DFT results

[HSE06 hybrid DFT] nitrided SiO2 on (001) silicon, Si atom (bonded to 1 O at 1.63 Å, 1 F at 1.64 Å and 2 Si at 2.33 to 2.34 Å; bonded to the added F; 1.3 Å into the Si from the interface) at a regular Si-Si bond with added 2 F (charge 0; 1.3 Å into the Si from the interface) in a stack (remark: one small model of the interface): intrinsic-atomic-orbital (IAO) charge of Si (ground state) = 1.09 e